Simulation summary

thermal ALD of Pt on Pt(111) from Pt(CH3)3Cp, then N2H4, doses: 10 Pa for 2 s then 100 Pa for 10 s, with 5 s purges | a mean-field microkinetic model on rev-vdW-DF2 (worse than guessing on published processes) (remark: this model missed its lab check; the precursor already loosens a ligand as it lands; the model has no sink for the precursor's carbon, so any that stays limits growth; self-limited growth) | net growth per cycle (GPC) of Pt at 400 °C 2.2 atoms/nm²